{"compound": "Cs2GeSi", "space_group": "I-4c2", "method": "DFT (r2SCAN)", "formation energy [eV per atom]": -0.23}
{"compound": "BCuS2", "space_group": "R3c", "method": "DFT (r2SCAN)", "formation energy [eV per atom]": -0.34}